| Crystal | Case | Theory | Remark | z(F) − z(top atoms of clean surface) [Å] | Shortest F–Si distance [Å] | Shortest F–Mo distance [Å] | F Bader charge [e] |
|---|---|---|---|---|---|---|---|
| transition state for diffusion of F into the Si-terminated hexagonal MoSi2(10-11) surface | 1.4 fluorine atoms nm⁻², on the path linking the energetically preferred shallow (≤ 2.15 Å) and deeper (2.15–4.3 Å) subsurface positions | rev-vdW-DF2 | the saddle leads to a state with a displaced host atom | -2.46 | 1.85 | 2.10 | -0.93 |